DFT results

We ran CHGNet 0.3.0 (machine-learned potential) on an atomically thin sheet of Ga$_{4}$Te$_{3}$S and found that its mixing enthalpy ΔH$_{mix}$ with respect to GaS and GaTe in the same 2D structure is 16.47 meV/atom.